Computed values

| compound | system | functional | remark | E$_{ads}$ for reactive adsorption from the gas phase (negative if exothermic) [eV] |
|---|---|---|---|---|
| SiHCl3 adsorbed on Si(100)-(2×1), with one F on each dimer atom | coverage 0.85 per nm², reacted: split into SiHFCl2 (with F from the surface, unbound) and Cl (on Si), 1 Si-Cl bond opened | r²SCAN+rVV10 | not checked against measurements; other products may be lower | -0.72 |
| GeH$_2$ on hydroxylated α-cristobalite SiO$_2$(101) with 4.9 Q3 silanols per nm² | coverage 0.61 per nm², reacted: GeOH3 (with OH from the surface, on Si) | ωB97M-V//r²SCAN+rVV10 | the same calculation in r2SCAN+rVV10 missed its lab check; other products may be lower | -0.71 |